Task: estimate the DFT-HSE06 result for an Al$_{5}$Cu$_{2}$Ni$_{2}$Co(110) slab (space group P4mm) (6.1 Å film) (remark: doubtful).
Answer: electronic density of states near the Fermi level (within about 0.2 eV) 0.249 states/eV per atom